Computed values

Ba3ZnMo2O9 in C2 by r2SCAN+U → energy offset ΔE to the next same-spin valence band 0.08 eV
Bi2CrPaO6 in P1 by r2SCAN+U → energy offset ΔE to the next same-spin valence band 0.48 eV
Sr2Pb2CuFeO6 in Pnc2 by r2SCAN+U → energy offset ΔE to the next same-spin valence band 0.00 eV
TlNpH2Br8 in P-1 by r2SCAN+rVV10 → energy offset ΔE to the next same-spin valence band 0.12 eV